First-principles data

cubic Fe2CoRu in Fm-3m was studied in r2SCAN, where its shear modulus equals 115 GPa and its E-modulus equals 294 GPa.